First-principles data

Formula, Case, Method, Remark, Energy relative to the wurtzite phase [meV per formula unit]
"Al0.67Sc0.33N with dual cation substitution by Zn (4.17%) and Ti (4.17%) in the layered-hexagonal (h-BN-type) phase, layers held planar", "zero pressure, one Al28Sc16Ti2Zn2N48 SQS", HSE06 on r²SCAN+rVV10 geometries, not checked against measurements, 50.8
zinc blende GaN with Zn on 8.33% of the cation sites and Zr on 8.33% of the cation sites, "stress-free, one quasi-random Ga40Zn4Zr4N48 cell", r2SCAN, not checked against measurements, 10.1